formula  space group  system  functional  theoretical smallest valence-to-conduction band gap at the same k-point [eV]
Ga2AlP3  Cm, no. 8  (010)-plane biaxial strain: +2%, cell clamped out of plane  PBE0@PBE  2.841